Calculated properties

When the (100) surface of Y5Tl2Te2 in Cmce is calculated with r2SCAN meta-GGA, the WF is 3.43 eV.
We ran r2SCAN meta-GGA on the (310) surface of Ho2MgGe2 in P4/mbm and found that its WF is 3.67 eV.
When the (11-1) surface of monoclinic MoO2 in P21/c is calculated with r2SCAN meta-GGA, the WF is 4.22 eV. In experiments on MoO2 (P21/c), the work function is 5.9 eV (photoemission spectroscopy).
When the (100) surface of orthorhombic molybdenum digermanide is calculated with r2SCAN meta-GGA, the WF is 4.85 eV.
We ran r2SCAN meta-GGA on the (11-21) surface of SrPd3In2 in P6/mmm and found that its WF is 4.04 eV.
When the (20-1) surface of Co3Ir5 in C2/c is calculated with r2SCAN meta-GGA, the WF is 5.24 eV.
We ran r2SCAN+rVV10 on the (010) surface of Dy2AsS in Pmmn and found that its WF is 2.90 eV.
When the (100) surface of BaAl4 in I4/mmm is calculated with r2SCAN meta-GGA, the WF is 3.42 eV.